Calculated properties

| Formula | Symmetry | Case | Method | Theoretical band gap [eV] |
|---|---|---|---|---|
| tetragonal TiNbMnRu | P4mm | - | r2SCAN+rVV10 | 0.00 |
| In4PAs3 | Pmn21 | (110) surface, 8.3 Å film | hybrid DFT (HSE06) | 1.26 |
| tetragonal ordered Mg₀.₇₅Zn₀.₂₅Se | I-42m | - | HSE12s | 3.41 |
| monoclinic PbCO₂Cl(1 1 0) surface | C2/m | thickness t = 8.3 Å | DFT (r2SCAN) | 3.52 |